We ran r2SCAN+rVV10 on a vacuum-separated Hf0.5Zr0.5O2 (100) slab containing 6 cation planes and constructed from the non-centrosymmetric orthorhombic structure (space group Pca2_1) (P along c, Hf and Zr in alternate planes, 1×2 periodicity, bare slab, doping 1 Sr_Hf and 1 V_O per 51 Å², dopant sites in the first cation layer at the face with the lower vacuum level before doping) (remark: not checked against measurements) and found that its mean change on doping in the bond vectors of cation layer 1 (counted from the face with the higher vacuum level before doping) is 0.01 Å, its mean change on doping in the bond vectors of cation layer 2 (counted from the face with the higher vacuum level before doping) is 0.01 Å, its mean change on doping in the bond vectors of cation layer 3 (counted from the face with the higher vacuum level before doping) is 0.03 Å, its mean change on doping in the bond vectors of cation layer 4 (counted from the face with the higher vacuum level before doping) is 0.12 Å, its mean change on doping in the bond vectors of cation layer 5 (counted from the face with the higher vacuum level before doping) is 0.38 Å and its mean change on doping in the bond vectors of cation layer 6 (counted from the face with the higher vacuum level before doping) is 0.82 Å.
We ran r2SCAN+rVV10 on a vacuum-separated Hf0.5Zr0.5O2 (001) slab containing 6 cation planes and constructed from the non-centrosymmetric orthorhombic structure (space group Pca2_1) (polar axis ∥ c, Hf–Zr alternating planes, 1×2 cell, 2(OH⁻ on +P face + H⁺ on −P face), 1 Zn on Hf and 1 V_O per 53 Å² cell, dopants away from both surfaces in the middle layers) (remark: not checked against measurements; the doped film is only metastable) and found that its mean change on doping in the bond vectors of cation layer 1 (counted from the polarization's positive face) is 0.51 Å, its mean change on doping in the bond vectors of cation layer 2 (counted from the polarization's positive face) is 0.46 Å, its mean change on doping in the bond vectors of cation layer 3 (counted from the polarization's positive face) is 0.27 Å, its mean change on doping in the bond vectors of cation layer 4 (counted from the polarization's positive face) is 0.07 Å, its mean change on doping in the bond vectors of cation layer 5 (counted from the polarization's positive face) is 0.03 Å and its mean change on doping in the bond vectors of cation layer 6 (counted from the polarization's positive face) is 0.01 Å.